{"formula": "amorphous InGaZnO4", "case": "H atom (neighbours Zn at 1.61 Å (which has 4 O), Zn at 1.77 Å (4 O); nearest O at 2.41 and 2.44 Å) at interstitial H (charge -1; as H on metal; nearest metals Zn at 1.6 Å, Zn at 1.8 Å, In at 2.7 Å, In at 2.7 Å and Zn at 3.2 Å)", "xc": "r2SCAN", "remark": "such values missed their lab check, which had only other elements; a learned potential made the glass; usually not the lowest form at this charge; includes a lasting rearrangement of the glass", "quadrupole coupling C_Q of ²H [MHz]": 0.063, "field-gradient asymmetry η": 0.31}